DFT results

| Crystal | System | Functional | Remark | Result |
|---|---|---|---|---|
| distorted form of the adsorbate-free c-TaN(100) surface | reacted acetic acid (split into C2H3O (on Ta) and OH (on Ta)), areal coverage of 0.65 per square nanometer | r2SCAN on r2SCAN+rVV10 geometries | the thin slab distorts; the surface is metastable, as it has a lower form; other products may be lower | work function with the adsorbate 3.39 eV |
| SiO₂(101) surface (α-cristobalite) bearing 4.9 OH/nm² as single silanols | reaction O-Mo(NMe2)3* + H2O → O-Mo(NMe2)2(OH)* + HNMe2 (co-reactant's ligand exchange; following O-H* + Mo(NMe2)4 → O-Mo(NMe2)3* + HNMe2; the grafted Mo is bonded to one O of the surface), 1.63 nm² supercell | transition-state theory on RPBE//r2SCAN+rVV10 | r2SCAN+rVV10 missed its lab check on barriers; a lower path may exist; the products lie above the transition state | log10 of the rate of crossing the barrier in s⁻¹ (from the gas at 1 Torr, per free site, 100 °C) -4.1; log10 of the rate of crossing the barrier in s⁻¹ (from the gas at 1 Torr, per free site, 200 °C) -3.0; log10 of the rate of crossing the barrier in s⁻¹ (from the gas at 1 Torr, per free site, 300 °C) -2.3; log10 of the rate of crossing the barrier in s⁻¹ (from the gas at 1 Torr, per free site, 400 °C) -1.8 |